Simulation summary

one Rh atom on free-standing monolayer 1T-PtSe2 with one Pt vacancy, where it lands from below
functional: r²SCAN+rVV10
remark: this method missed its lab check
height relative to the layer mid-plane (negative below): 0.16 Å

one Pd atom on free-standing monolayer 1H-MoSe2 with one Se vacancy in the upper face, at the transition state for passing through
functional: r²SCAN+rVV10
height relative to the layer mid-plane (negative below): 0.37 Å
Bader effective charge of Pd, positive for electron loss: -0.21 e
Hirshfeld magnetic moment of Pd: 0.00 Bohr magnetons
N↑ − N↓: 0 Bohr magnetons
shortest Pd–Mo interatomic distance: 2.34 Å
shortest Pd–Se interatomic distance: 2.43 Å

one Hf atom on unsupported 1T-PtSe2 monolayer with one missing Pt atom, as adsorbed, incident from above
functional: r²SCAN+rVV10
remark: this method missed its lab check; the atom pulls one of the sheet's from its place
height relative to the layer mid-plane (negative below): 0.12 Å

one Bi atom on free-standing monolayer 1H-WSe2 with one Se vacancy in the upper face, where it lands from above
functional: r²SCAN+rVV10
remark: this method missed its lab check
height relative to the layer mid-plane (negative below): 2.14 Å

single Ir atom on freestanding 1H-WS2 monolayer with one S vacancy in the top S layer, as adsorbed, incident from above
functional: r²SCAN+rVV10
remark: this method missed its lab check
height relative to the layer mid-plane (negative below): 1.78 Å

single Cd atom on freestanding 1H-WSe2 monolayer with one Se vacancy in the top Se layer, at the transition state for crossing the sheet
functional: r²SCAN+rVV10
height relative to the layer mid-plane (negative below): -2.00 Å
Bader effective charge of Cd, positive for electron loss: 0.56 e
Hirshfeld magnetic moment of Cd: 0.09 Bohr magnetons
N↑ − N↓: 2 Bohr magnetons
shortest Cd–Se interatomic distance: 2.37 Å
shortest Cd–W interatomic distance: 2.71 Å

Pd adatom on a free-standing 1T-PtS2 monolayer containing a single top-layer S vacancy, at the transition state for crossing the sheet
functional: r²SCAN+rVV10
height relative to the layer mid-plane (negative below): 1.18 Å
Bader effective charge of Pd, positive for electron loss: 0.19 e
Hirshfeld magnetic moment of Pd: 0.00 Bohr magnetons
N↑ − N↓: 0 Bohr magnetons
shortest Pd–Pt interatomic distance: 2.54 Å
E_def(sheet): 3.29 eV

one ruthenium atom on free-standing monolayer 1H-MoSe2 with oxygen in place of one selenium of the upper face, at the global minimum of the potential energy surface
functional: r²SCAN+rVV10
height relative to the layer mid-plane (negative below): 1.25 Å
Bader effective charge of Ru, positive for electron loss: 0.27 e
Hirshfeld magnetic moment of Ru: 0.00 Bohr magnetons
N↑ − N↓: 0 Bohr magnetons
shortest Ru–O interatomic distance: 1.95 Å
shortest Ru–Mo interatomic distance: 2.14 Å

single Mn atom on free-standing monolayer 1H-MoSe2 with a V_MoSe3 vacancy complex (one Mo and three neighbouring Se, cut from the upper face), relaxed adsorption configuration, approached from below
functional: r²SCAN+rVV10
remark: this method missed its lab check
height relative to the layer mid-plane (negative below): -0.53 Å

one Na atom on free-standing monolayer 1H-MoS2 with one S vacancy in the upper face, at 2% biaxial tension, at the transition state for passing through
functional: r²SCAN+rVV10
height relative to the layer mid-plane (negative below): -0.67 Å
Bader effective charge of Na, positive for electron loss: 0.78 e
Hirshfeld magnetic moment of Na: 0.00 Bohr magnetons
N↑ − N↓: 1 Bohr magnetons
shortest Na–S interatomic distance: 2.36 Å
shortest Na–Mo interatomic distance: 2.49 Å

one Co atom on free-standing monolayer GaSe with one Se vacancy in the upper face, at its deepest site
functional: r²SCAN+rVV10
height relative to the layer mid-plane (negative below): 0.13 Å
Bader effective charge of Co, positive for electron loss: -0.30 e
Hirshfeld magnetic moment of Co: 0.85 Bohr magnetons
N↑ − N↓: 1 Bohr magnetons
shortest Co–Ga interatomic distance: 2.29 Å

one Ag atom on free-standing monolayer 1H-MoS2 with one S vacancy in the upper face, at 6% biaxial tension, where it lands from above
functional: r²SCAN+rVV10
remark: this method missed its lab check
height relative to the layer mid-plane (negative below): 1.85 Å

lone Ni atom on unsupported monolayer 1H-MoS2 with one S vacancy on the upper face, under 2% in-plane biaxial tension, as adsorbed, incident from above
functional: r²SCAN+rVV10
remark: this method missed its lab check
height relative to the layer mid-plane (negative below): 1.62 Å

single Ti atom on freestanding 1H-WS2 monolayer with two adjacent S vacancies in the top S layer, at the transition state for crossing the sheet
functional: r²SCAN+rVV10
height relative to the layer mid-plane (negative below): 0.32 Å
Bader effective charge of Ti, positive for electron loss: 1.19 e
Hirshfeld magnetic moment of Ti: 0.00 Bohr magnetons
N↑ − N↓: 0 Bohr magnetons
shortest Ti–S interatomic distance: 2.36 Å
shortest Ti–W interatomic distance: 2.42 Å

Mg adatom on a free-standing 1T-PtSe2 monolayer containing a single top-layer Se vacancy, relaxed adsorption configuration, approached from below
functional: r²SCAN+rVV10
remark: this method missed its lab check
height relative to the layer mid-plane (negative below): -2.19 Å

one Sb atom on free-standing monolayer 1H-WSe2 with a vacancy of one W and three of its Se neighbours (cut from the upper face), where it lands from below
functional: r²SCAN+rVV10
remark: this method missed its lab check
height relative to the layer mid-plane (negative below): -2.08 Å

one Mn atom on unsupported monolayer hexagonal BN containing a Stone-Wales defect, as adsorbed, incident from above
functional: r²SCAN+rVV10
remark: this method missed its lab check; the atom heals the defect
height relative to the layer mid-plane (negative below): 1.98 Å

one Ni atom on free-standing monolayer 1H-TaS2 with O in place of one S of the upper face, at the transition state for passing through
functional: rev-vdW-DF2
height relative to the layer mid-plane (negative below): 0.41 Å
Bader effective charge of Ni, positive for electron loss: 0.05 e
Hirshfeld magnetic moment of Ni: 0.00 Bohr magnetons
N↑ − N↓: 0 Bohr magnetons
shortest Ni–S interatomic distance: 2.16 Å
shortest Ni–Ta interatomic distance: 2.48 Å

single Al atom on Se-deficient freestanding monolayer InSe, one Se atom removed from the top surface, relaxed adsorption configuration, approached from below
functional: r²SCAN+rVV10
remark: this method missed its lab check
height relative to the layer mid-plane (negative below): -4.29 Å

single In atom on freestanding 1H-WSe2 monolayer with two adjacent Se vacancies in the top Se layer, relaxed adsorption configuration, approached from below
functional: r²SCAN+rVV10
remark: this method missed its lab check
height relative to the layer mid-plane (negative below): -3.91 Å

one cobalt atom on free-standing monolayer 1H-MoTe2 with oxygen in place of one tellurium of the upper face, at the global minimum of the potential energy surface
functional: r²SCAN+rVV10
height relative to the layer mid-plane (negative below): 1.06 Å
Bader effective charge of Co, positive for electron loss: 0.25 e
Hirshfeld magnetic moment of Co: 1.15 Bohr magnetons
N↑ − N↓: 1 Bohr magnetons
shortest Co–O interatomic distance: 1.81 Å
shortest Co–Mo interatomic distance: 2.21 Å

one Pb atom on free-standing monolayer 1H-MoSe2 with one Se vacancy in the upper face, where it lands from above
functional: r²SCAN+rVV10
remark: this method missed its lab check
height relative to the layer mid-plane (negative below): 2.40 Å

one Sn atom on free-standing monolayer InSe with one Se vacancy in the upper face, where it lands from above
functional: r²SCAN+rVV10
remark: this method missed its lab check
height relative to the layer mid-plane (negative below): 3.56 Å

single Zr atom on freestanding 1H-TaS2 monolayer with one S vacancy in the top S layer, at the transition state for crossing the sheet
functional: rev-vdW-DF2
height relative to the layer mid-plane (negative below): 1.44 Å
Bader effective charge of Zr, positive for electron loss: 1.74 e
Hirshfeld magnetic moment of Zr: 0.00 Bohr magnetons
N↑ − N↓: 0 Bohr magnetons
shortest Zr–S interatomic distance: 2.48 Å
shortest Zr–Ta interatomic distance: 2.83 Å